Q: What does HSE06 ΔSCF on r²SCAN geometries give for a Zn atom (neighbours O at 1.95, 2.00 and 2.32 Å; H at 1.56 Å; nearest metal Zn at 2.77 Å; 1.56 Å from the defect) at an O vacancy holding one H (charge -1; as H on metal; the missing O was bonded to 1 Ga and 2 Zn; nearest metals Zn at 1.5 Å, Ga at 1.6 Å, Zn at 1.9 Å, Ga at 3.2 Å and Zn at 3.2 Å) in amorphous Ga-Zn oxide (Ga:Zn = 1:2) (remark: not checked against measurements; a learned potential made the glass; metals trap two of the electrons, and in HSE06 such forms are almost never as stable as charge +1; without the cell's charged background, about 0.2 eV higher per unit of positive charge)?
A: The Zn 2p chemical shift in binding energy, referenced to the average of all Zn sites in the defect-free film is -0.17 eV.

Task: estimate the r²SCAN ΔSCF result for a Zn atom (neighbours O at 2.00, 2.00, 2.04 and 2.18 Å; H at 1.88 Å; nearest metal In at 3.14 Å; 1.88 Å from the defect) at two interstitial H from a split H2 (charge 0; as one H on metal and a hydroxyl; the metals nearest to either H are Zn at 1.9 Å, In at 1.9 Å, Ga at 2.4 Å, In at 2.5 Å and Zn at 3.2 Å) in amorphous InGaZnO4 of low density (4.75 g/cm³) (remark: not checked against measurements; a learned potential made the glass).
Answer: Zn 2p chemical shift in binding energy, referenced to the average of all Zn sites in the defect-free film 0.50 eV